Calculated properties

Q: What does harmonic transition-state theory on RPBE//rev-vdW-DF2 give for the formation of NH* and C* from CNH* on the Si-terminated (011) facet of RhSi in the MnP structure (axis convention b < a < c) (remark: the barrier may be too low, as DFT didn't follow the whole path)?
A: The lg(k<sub>fwd</sub>/s⁻¹) at 200 °C is -11.7, the lg(k<sub>fwd</sub>/s⁻¹) at 300 °C is -7.3, the lg(k<sub>fwd</sub>/s⁻¹) at 400 °C is -4.2 and the 300 °C reverse rate constant per site at unit coverages, log10(k/s⁻¹) is 3.9.

Task: estimate the LAK on r2SCAN geometries result for an O atom (bonded to 3 In and 1 Zn; 2.23 Å from the defect) at an O vacancy holding two H (charge 0; as two H on metals; the missing O was bonded to 3 In and 1 Zn; nearest metals In at 2.1 Å, Zn at 2.3 Å, In at 2.5 Å, In at 2.6 Å and Zn at 3.4 Å) in amorphous oxide with a metal composition of In:Ga:Zn = 1:1:2 (remark: such values missed their lab check; a learned potential made the glass; includes a lasting rearrangement of the glass).
Answer: ¹⁷O QCC (C_Q) 2.35 MHz

Task: estimate the HSE result for interstitial O near the interfaces of the HfO<sub>2</sub>/SiO<sub>2</sub> stack on Si(001) (defect 1.1 Å deep in amorphous SiO<sub>2</sub> from its interface (no. 1) with the top surface of (001)-oriented Si, bonding to 2 Si at net charge 0 and 2 Si at -2) (remark: one site in one model; the defect moves or rebonds away from this site; not converged with the cell's size; its depth differs with its charge; this method missed its lab check).
Answer: (0/-2) charge transition level above the Si VBM 1.02 eV, trap level depth E<sub>c</sub> − E<sub>t</sub> for the 0/-2 transition, relative to E<sub>c</sub> of silicon 0.11 eV, (0/-2) charge transition level above the a-SiO<sub>2</sub> VBM 4.89 eV, (0/-2) charge transition level below the CBM of amorphous SiO<sub>2</sub> 2.58 eV, (0/-2) charge transition level above the a-HfO<sub>2</sub> VBM 4.22 eV and (0/-2) charge transition level below the CBM of amorphous HfO<sub>2</sub> 1.34 eV

Task: estimate the transition-state theory on r2SCAN+rVV10 result for the reaction Si-CH3 + NH3 → Si-NH2 + CH4 of one molecule with one Si-CH3 bond in hydrogenated amorphous silicon carbonitride (SiCN:H) with 39% H (modelled as Si36N22C28H54) (at one 1.87 Å bond picked as typical, with the attacked Si bonded to 1 N and 3 C, and the leaving C to 3 H and 1 Si at angles of 105°, 113° and 116° to the bond) (remark: not checked against measurements; the glass is a bond-switching model; may be several orders of magnitude too high; no tunnelling or back reaction).
Answer: common logarithm of the rate constant in s⁻¹ at T = 25 °C, given a molecule neighboring the bond 1.0 and lg r at 25 °C (reaction frequency r per bond in s⁻¹, gas uptake equilibrated at 1 bar) -32.5